Calculated properties

HSE06 run on Ge, substitutional Cu atom, at the measured lattice, charge -1, spin 1, about C3v symmetry, nucleus: Cu with 4 Ge at 2.31 to 2.35 Å, part of the defect and with the most spin (remark: not checked against measurements; the ground state is unsure; probably depends on the cell's size; sensitive to the k-mesh; rough, as it's sensitive to the k-mesh) finished: nuclear quadrupole coupling constant e²qQ/h of ⁶³Cu = 33.1 MHz, η_EFG = 0.00